La-Co-Ni-Cu compound La2Co5NiCu4 [Cmmm, orthorhombic]; DFT-PBEsol; mean atomic volume 14.2 Å^3/atom